| compound | symmetry | system | theory | electron affinity [eV] |
|---|---|---|---|---|
| Mn2CoO6 | - | free-standing 2D crystal | HISS | 6.54 |
| BaSrSi | Pnma | (100) surface, 12.6 Å film | HISS+SOC | 1.49 |
| KZrF5(1 0 0) surface | Immm | 10.4 Å thick | DFT (PBEsol) | 2.13 |
| BeHgZnTe3(0 1 0) surface | Imm2 | 8.5 Å thick | sX-LDA | 3.75 |
| CdSnZnO3(0 1 0) surface | P21/m | 4.4 Å thick | HSE06 hybrid DFT | 3.56 |
| InGa2Al3P6 | C2 | (100) surface, 17.6 Å film | r2SCAN+D4 | 4.31 |
| Mg2Zn3S3Te2(11-20) surface | R3m | 4.1 Å thick | HSEsol | 2.74 |
| Mg2Zn3Se4Te(11-20) surface | R3m | 4.1 Å thick | HSE06 hybrid DFT | 3.03 |